Simulation summary

Compound; Case; Functional; Remark; Ir 4f7/2 core-electron binding energy (CEBE) from EF on a scale anchored to one measured line [eV]; ΔEB(Ir 4f7/2) relative to the substrate line [eV]
adsorbate-free Ir (111) facet; "surface Ir atom (bonded to H and 9 Ir; 0.1 Å above the adsorbate-free surface's top heavy atom) beside intact adsorbed GaMe3, coverage 0.98 per nm²"; RPBE ΔSCF on r2SCAN+rVV10 geometries; "its lab check passed, but had no case like this; at best metastable, as a reacted form is lower"; 60.52; -0.29